First-principles data

Task: estimate the DFT (r2SCAN) result for V2MoAl (P42/mmc) (-1.5% uniaxial strain along [110]).
Answer: DOS near E_F (about ±0.2 eV) 1.291 states/eV per atom

Task: estimate the DFT-PBEsol result for FeCoPd6 (P4/mmm) (-2.25% biaxial strain in the (001) plane, other dimensions held).
Answer: DOS near E_F (about ±0.2 eV) 1.279 states/eV per atom, DOS spin polarization near E_F -60.57 %, maximum atom-resolved spin moment 3.139 μB, magnetocrystalline anisotropy per atom (positive favours an easy axis over an easy plane) -0.013 meV/atom, MCA energy density (+ easy axis, − easy plane) -0.160 MJ/m³ and atomic orbital magnetic moment (most magnetic element) 0.070 μB

Q: What does DFT-PBEsol give for Zn₂NiIr₂MnTa₂ (P4̄m2, No. 115)?
A: The DOS near E_F (about ±0.2 eV) is 0.421 states/eV per atom.

Q: What does hybrid DFT (HSE06) give for CdSnBi2 (Fm-3m) (at 1.5 GPa)?
A: The DOS near E_F (about ±0.2 eV) is 0.498 states/eV per atom and the ⟨v_F⟩ is 9.865 10⁵ m/s.

Q: What does hybrid DFT (HSE06) give for Sc₄PAsBi₂ (P2/m, No. 10) (-2% equibiaxial strain in (010))?
A: The DOS near E_F (about ±0.2 eV) is 0.151 states/eV per atom.

Task: estimate the TPSS result for Sn₂AgSe₃ (Immm, No. 71) (+2% biaxial strain in (001), no Poisson relaxation).
Answer: DOS near E_F (about ±0.2 eV) 0.377 states/eV per atom

Q: What does BEEF-vdW give for AlGeTe₃ (P2₁/m, No. 11) (fixed InGeTe₃ cell)?
A: The DOS near E_F (about ±0.2 eV) is 0.395 states/eV per atom.

Task: estimate the DFT (LDA) result for ZrHfSi₂ (P4/mmm, No. 123) (uniaxially strained by +1% along [100]).
Answer: DOS near E_F (about ±0.2 eV) 0.255 states/eV per atom and ⟨v_F⟩ 3.788 10⁵ m/s

Q: What does AM05 give for ZrY₃O (Pm3̄m, No. 221)?
A: The DOS near E_F (about ±0.2 eV) is 1.155 states/eV per atom.

Q: What does DFT (r2SCAN) give for HfGe₂ (hafnium digermanide) (Cmcm, No. 63) (uniaxially strained by +1% along [001])?
A: The DOS near E_F (about ±0.2 eV) is 0.276 states/eV per atom, the E(ε) − E(0) is 1.083 meV/atom and the σ (uniaxial, tension positive) is 1.891 GPa.

Task: estimate the DFT (r2SCAN) result for FeS (iron(II) sulfide) (P6₃/mmc, No. 194) (remark: doubtful: a missing or small moment may come from starting with too little spin, or none).
Answer: DOS near E_F (about ±0.2 eV) 0.807 states/eV per atom and ⟨v_F⟩ 2.763 10⁵ m/s

Q: What does N12-SX give for Zr₂GeP₃ (P4̄m2, No. 115) (fixed Zr₂GeAs₃ cell)?
A: The DOS near E_F (about ±0.2 eV) is 0.270 states/eV per atom.